monoclinic TaMoGe2Si2 in C2/m, monoclinic; hybrid DFT (HSE06); V/N: 14.6 Å3/atom
tetragonal ordered W2.5Mo0.5Si in P-4m2, tetragonal; r²SCAN+SOC; V/N: 14.8 Å3/atom
MgZn4SSe4 in R3m; DFT-PBEsol; V/N: 22.4 Å3/atom
orthorhombic Ag2CdGeSe2Te2 in Fmm2, orthorhombic; DFT (r2SCAN); V/N: 29.3 Å3/atom